Tl2MnCoBr6 (space group No. 164), (0001) plane strained biaxially by +0.75% | PBE | volume: 31.1 Å³/atom